When the (103) surface of YTi2Ir2 (space group I4/mmm) is calculated with r²SCAN, the E_surf is 1.8 J/m2.
When TlSbTe₂(011̄8) surface (space group R3̄m, rhombohedral) is calculated with r2SCAN+rVV10, the E_surf is 0.3 J/m2.
We ran r²SCAN on Sn₄AuRh₂(100) surface (space group C2/m, monoclinic) and found that its E_surf is 1.0 J/m2.
When Zn₂CdS₃(221̄) surface (space group Cc, monoclinic) is calculated with r²SCAN (remark: may be polar), the E_surf is 0.7 J/m2.
When Cu₁₇Y₂(101̄0) surface (space group R3̄m, rhombohedral) is calculated with r²SCAN, the E_surf is 1.6 J/m2.
When InCuSiSe₄(112) surface (space group I4̄, tetragonal) is calculated with r2SCAN+rVV10, the E_surf is 0.6 J/m2.
We ran r²SCAN on ordered Hf₀.₅Zr₁.₅N(202̄1) surface (space group P3̄m1, trigonal) and found that its E_surf is 1.6 J/m2.
When the (331) surface of CoAl2 (space group Fd-3m) (no spin) is calculated with r²SCAN, the E_surf is 2.0 J/m2.
We ran r2SCAN+rVV10 on HgCu₂SiTe₂Se₂(100) surface (space group C2, monoclinic) (remark: may be polar) and found that its E_surf is 0.7 J/m2.
We ran r²SCAN on SnAuTi₆(211) surface (space group Pm3̄, cubic) and found that its E_surf is 1.9 J/m2.
When Hf₃LaN₅(131) surface (space group Cmcm, orthorhombic) is calculated with r²SCAN, the E_surf is 1.5 J/m2.
When the (210) surface of Nb3Ga2 (space group P4/mbm) is calculated with r²SCAN, the E_surf is 2.5 J/m2.
When the (10-11) surface of LaNiSb (space group P63/mmc) (no spin) is calculated with r²SCAN, the E_surf is 1.1 J/m2.
We ran r2SCAN+U on GaFeLa₂O₆(201̄) surface (space group P2₁/c, monoclinic) and found that its E_surf is 1.3 J/m2.
We ran r²SCAN on the (011) surface of Mg3WO6 (space group P21/c) and found that its E_surf is 1.3 J/m2.
When Cu₄CaP₂(101̄4) surface (space group R3̄m, rhombohedral) is calculated with r²SCAN, the E_surf is 1.0 J/m2.